Computed values

ωB97M-V/C-PCM//B3LYP-D4 run on breaking of the Hf-O bond in a cluster model of HfO₂, Hf(OH)F₂-OHf(OH)₃, by HF with H₃O⁺ participation in the aqueous phase, 1 M pre-complexed etchant, +3 explicit H2O, new metal-ligand bond forms first (remark: this method missed its lab check; the metal has fewer neighbors than in many solids, so may react far more easily than its film; the metal may hold too few waters; ωB97M-V's barriers on metals are below measured ones; forms with a further bridge, which can be much lower, were left out) finished: Gibbs energy barrier at 25 °C (largest rise from the reactants or any minimum reached first) = 45.0 kJ/mol, log10 of the Eyring rate per bond in s⁻¹ (25 °C, 1 mol/L of preassociated etchant) = 4.9
r2SCAN+rVV10 run on clean NiSi(010) slab (Miller indices referred to the Pnma cell with b shortest), surface Si atom (bonded to 6 Ni, and to Hf of the adsorbate; 1.4 Å below the adsorbate-free surface's top heavy atom) beside reacted HfI4 (split into HfI2 (on Ni and Si), I (on Ni) and I (on Si)), 0.89 nm⁻² coverage (remark: the thin slab distorts; the surface is metastable, as it has a lower form; other products may be lower) finished: shortest bond length Si-Ni = 2.31 Å, longest bond length Si-Ni = 2.43 Å, bond length Si-Hf (to the adsorbate) = 2.94 Å
PBEsol on HSE06 geometries run on monoclinic hafnium(IV) oxide [P2₁/c, no. 14], Zr_Hf-v_O pair, charge -1, spin 1/2, on the O site with 4 Hf at a mean 2.20 Å, about C1 symmetry, nucleus: Hf with 6 O at 2.08 to 2.21 Å, 3.27 Å from the atom with the most spin (remark: hardly checked against measurements for such a metal; the orbital term is left out, and may be large; the isotropic part lacks core polarization) finished: isotropic ¹⁷⁷Hf hyperfine coupling a = -10.5 MHz, axial ¹⁷⁷Hf hyperfine coupling b (A∥ = a + 2b) = 5.65 MHz
r2SCAN meta-GGA run on pristine Ru(0001), one impact of a neutral 35 eV Ar atom, at normal incidence, lateral offsets 0.77 Å from Ru at the top and 1.30 Å from Ru 2.0 Å down from the top, surface at 0 K, at F_max on the projectile (remark: not checked against measurements; one trajectory, not a mean) finished: potential energy (relative to the slab at rest and the projectile far away) = 20.91 eV
r2SCAN+rVV10//rev-vdW-DF2 run on reaction step from Zn(C₂H₅)₂* and WCl₆* to Zn(C₂H₅)₂Cl* and WCl₅* on the W(110) facet (remark: the same calculation in rev-vdW-DF2 missed its lab check; only an estimate, as no saddle converged) finished: activation barrier from the separately adsorbed reactants = 0.73 eV
PBEsol at r2SCAN's lattice run on cubic Sc2O3 [Ia-3], F on O's site next to interstitial H, charge 0, C1 symmetry finished: bond length H-Sc (the shortest at the defect, 80-site cell, one k-point) = 1.972 Å, mean distance from F to 2 Sc neighbours (for the defect's F, 80-site cell, one k-point) = 2.185 Å
r2SCAN-D4//ωB97X-D3(BJ) run on gas-phase reaction CoCp2 + SiF(OSiH3)3 → CoCpF + Si(OSiH3)3(cyclo[CHCHCHCHCH]), second reactant: a molecular model of a fluoride; surface modeled: silica (remark: not checked against measurements; the saddle lies below the separated products) finished: activation enthalpy at 298 K (from separated reactants, quartet path) = 170.6 kJ/mol
r2SCAN on r2SCAN+rVV10 geometries run on Si₂₈B₆P₄O₇₅ glass (a borophosphosilicate with Si, B and P in the atomic proportions 14:3:2), reaction Si-O + HCl → Si-Cl + H-O of one molecule with one Si-O bond, representative scissile bond of 1.61 Å, attacked Si center 4-fold coordinated by O, departing O 2-fold by Si with a bond angle of 150° (remark: not checked against measurements; the glass is a bond-switching model) finished: energy of the molecule beside the bond before it reacts (relative to the free gas and the empty glass) = -0.12 eV
HSE06 hybrid DFT run on monoclinic zirconium(IV) oxide, N_O-Y_Zr pair, ground-state structure at each charge state q (remark: the supercell may bias an open shell's anisotropy; not checked against measurements) finished: change in formation energy at a hydrostatic volume change of -1.5% (charge +1, Fermi level at the valence band top) = 172 meV, change in formation energy at a hydrostatic volume change of +1.5% (charge +1, Fermi level at the valence band top) = -171 meV, change in formation energy at -2% biaxial strain in the (001) plane (charge +1, Fermi level at the valence band top) = 259 meV, change in formation energy at +2% biaxial strain in the (001) plane (charge +1, Fermi level at the valence band top) = -358 meV, change in formation energy at -1% strain under uniaxial stress along [100] (charge +1, Fermi level at the valence band top) = 72 meV, change in formation energy at +1% strain under uniaxial stress along [100] (charge +1, Fermi level at the valence band top) = -76 meV
HSE06 hybrid DFT run on an As vacancy near the interface of Al2O3 on As-terminated In0.5Ga0.5As(001), 9.7 Å into the In0.5Ga0.5As from interface 1, the upper As-terminated (001) face of In0.5Ga0.5As against Al2O3, at a site bonded to 2 Ga + 2 In (remark: one site in one model; the defect moves or rebonds away from this site) finished: net spin moment (charge state -3) = 0.00 μB, shortest distance across the vacancy, Ga-In (charge state -3) = 2.68 Å
r2SCAN+rVV10 run on slab model of the monoclinic Hf₀.₅Zr₀.₅O₂ (001) surface (P21/c, free-standing, 6 cation layers), layer-ordered Hf/Zr, (2×1) surface cell, no adsorbates, 1 Ca on Hf sites with 1 O vacancy per 53 Å² cell, dopants in the middle layers (remark: not checked against measurements) finished: mean effective coordination number of Ca = 5.6, mean bond length of Ca = 2.265 Å, mean Bader charge of Ca = 1.57 e, shortest distance from Ca to O vacancy = 1.98 Å, mean change in the bond vectors far from the dopants = 0.16 Å
ωB97M-V/C-PCM//B3LYP-D4 run on aqueous F⁻/NH₄⁺ cleavage of the Ge–Ge bond in GeH(GeH₃)(OH)–GeH₃, a cluster model for germanium, 3 more explicit waters, c(etchant) = 1 mol/L, etchant preassembled, direct reaction with no adduct, alternative to the lowest route found (remark: this method missed its lab check; ωB97M-V's barriers for Ge and SiGe are far above those from measured etch rates) finished: Gibbs energy barrier at 25 °C (largest rise from the reactants or any minimum reached first) = 125.9 kJ/mol
ωB97M-V/SMD//B3LYP-D4 run on wet-etch intermediate for aqueous cleavage of the Si-N bond in SiF₃-N(SiH₃)₂, a cluster representing silicon nitride, by OH⁻, 2 further explicit waters, etchant at 1 mol/L, associative path; at this point: adduct finished: Si-N Wiberg bond order (bond to the leaving group) = 0.70, intrinsic atomic orbital charge on the central Si = 1.94 e, intrinsic atomic orbital charge on the leaving N = -1.33 e, Si-O Wiberg bond order (new bond) = 0.75
r2SCAN meta-GGA run on MoSi2 [I4/mmm], Mg migration by the vacancy mechanism, on Si's site, paired with a vacancy of Si (remark: not checked against measurements; may not be converged with the cell's size) finished: solute-vacancy binding energy (positive if they attract) = -0.25 eV
HSE06 hybrid DFT run on interstitial H atom close to the interface between SiO₂ and 4H-SiC(11̄00), 5.6 Å into the 4H-SiC from interface 2, bonded to 1 C at charge +1, bonded to 4 Si at charge -1 (remark: one site in one model) finished: net spin moment (charge state -1) = 0.00 μB, length of the H atom's shortest bond, to Si (charge state -1) = 1.772 Å, intrinsic atomic orbital (IAO) charge of the H atom (charge state -1) = -0.31 e
ωB97M-V//ωB97X-D3(BJ) run on gaseous Rh(N(CH3)2)F5 (remark: spin-contaminated) finished: ground-state spin multiplicity = 2
rev-vdW-DF2 run on dissociation of adsorbed Si(CH₃)₃ into adsorbed Si(CH₃)₂ and CH₃ on the (101) surface of θ-CuAl₂, Al/Cu-terminated (remark: this method missed its lab check) finished: activation barrier from the adsorbed reactant = 0.73 eV
HSE06-D3(BJ)//r2SCAN+rVV10 run on bulk HfF4 [C2/c], etch reaction HfF4(s) + 3 Hacnac(g) → HfF(acnac)3(g) + 3 HF(g) (acnac = 4-iminopent-2-en-2-olate) (remark: only r2SCAN+rVV10 has a lab check's verdict) finished: overall reaction energy per atom removed = 2.64 eV
ωB97M-V/SMD//B3LYP-D4 with no outer waters run on the aqueous equilibrium [Ce(H2O)9]⁴⁺ + C2H4O7P2⁴⁻ ⇌ [Ce(C2H5O7P2)(OH)(H2O)4] + 4 H2O, ligand, in any protonation state: 1-hydroxyethane-1,1-diphosphonate (remark: this method missed its lab check; the method's mean absolute error on like measurements is 9.3 log units) finished: log10 of the binding constant at 25 °C = 59.7, standard Gibbs energy of reaction at 25 °C = -340.9 kJ/mol
HSE06 hybrid DFT run on near-interfacial V_O defect with one N atom added, a-SiO₂ on a-InGaZnO₄, 6.3 Å deep in a-InGaZnO₄, measured from interface 2 (remark: one site in one model; a metastable level; the glass itself may hold the carrier; this method missed its lab check) finished: transition level above valence band of amorphous InGaZnO4 (+1/0) = 2.39 eV, transition level above valence band of amorphous InGaZnO4 (0/-1) = 2.08 eV
HSE06 on r2SCAN geometries run on heavily doped InGaZnO₄ (R3m) in which 1.4×10²¹ lutetium atoms per cm³ replace 11.1% of the zinc atoms, crystal with separate Ga and Zn layers, neutral dopants in a periodic supercell, undoped r2SCAN lattice parameters, without SOC (remark: this method missed its lab check) finished: Fermi level above the valence band edge = 4.367 eV, rise of the absorption edge = 1.385 eV, optical effective mass of the electrons = 0.445 m_e, unscreened plasma energy = 2.05 eV
harmonic transition-state theory on r2SCAN+rVV10//rev-vdW-DF2 run on NH₃* + O* → NH₂* + OH* over Ir(111) at an O precoverage of 9.7 per nm², cell cross-section 1.03 nm^2 (remark: the same calculation in rev-vdW-DF2 missed its lab check on clean surfaces' barriers; the layer rearranges into a higher form than its reference, and a lower one may exist; the search may have missed a lower arrangement of the layer) finished: log10 of the forward rate constant in s⁻¹ (200 °C, per site at unit coverages) = 4.8, log10 of the forward rate constant in s⁻¹ (300 °C, per site at unit coverages) = 6.3, log10 of the forward rate constant in s⁻¹ (400 °C, per site at unit coverages) = 7.3, log10 of the backward rate constant in s⁻¹ (300 °C, per site at unit coverages) = 11.7
RPBE on rescaled r2SCAN geometries run on Cu3Al [Pmmn], free-standing 0.94 nm diameter [100] nanowire, with the a axis shorter than b, 24 atoms per repeat, as Al6Cu18 (remark: this method missed its lab check on elements' work functions) finished: work function = 4.28 eV
r2SCAN meta-GGA run on an extra In atom in amorphous Ta4N5, relaxed from the largest voids, mean over sites (remark: this method missed its lab check; a learned potential made the glass; other atoms move most in some hops; an estimate, as the glass settled further at some sites; single hops understate the barrier to diffusion) finished: solution energy at the easiest hop's saddle (against bulk In) = 3.56 eV